Computed values

| crystal | symmetry | case | theory | PAW-sphere p spin population of the atom [electrons] |
|---|---|---|---|---|
| corundum (aluminium oxide) | - | pair made of a N dopant on an O site and a H interstitial, charge +1, spin 1/2, about C1 symmetry, nucleus: O with 4 Al at 1.87 to 1.99 Å, 2.55 Å from the atom with the most spin | HSE06 hybrid DFT | 0.073 |
| baddeleyite-type hafnium dioxide | - | B dopant on a Hf site, charge 0, spin 1/2, about C1 symmetry, nucleus: O with 3 Hf at 2.11 to 2.23 Å and 1 O at 2.19 Å, with the most spin | HSE06 hybrid DFT | 0.554 |
| alpha-quartz silicon dioxide | P3_221, trigonal | pair made of a C dopant on an O site and a Ga dopant on a Si site, charge 0, spin 1/2, about C1 symmetry, nucleus: O with 2 Si at 1.60 to 1.61 Å, 2.86 Å from the atom with the most spin | HSE06 hybrid DFT | 0.009 |